Computed values

At the transition-state theory on r2SCAN+rVV10 (no better than guessing on published processes) level, the initial uptake of tricarbonyl(trimethylenemethane)ruthenium after the inhibitor acetylacetone (enol) (100 Pa; a layer with a one-molecule gap in each cell wherever it stays) on Co(0001) (clean) vs. a-SiO2 (4.1 OH nm⁻²) (precursor at 10 Pa) (remark: this method missed its lab check on sticking probabilities; first steps on ideal surfaces, not a film's selectivity; one patch of a glass that a learned potential made; the limits are for a further step that takes 1 s or no time; the reference surface relaxed to a lower form; the slab has a lower form; this approach missed its lab check on selectivity; uptake on Co(0001) may be too high) shows a lower bound on the uptake rate on Co(0001) relative to that on SiO2 at 250 °C, as log10 of 7.3, a lower bound on the uptake rate on Co(0001) relative to that on SiO2 at 350 °C, as log10 of 7.0, an upper limit of the log10 uptake-rate ratio Co(0001)/SiO2 at 250 °C of 8.8 and an upper limit of the log10 uptake-rate ratio Co(0001)/SiO2 at 350 °C of 10.3.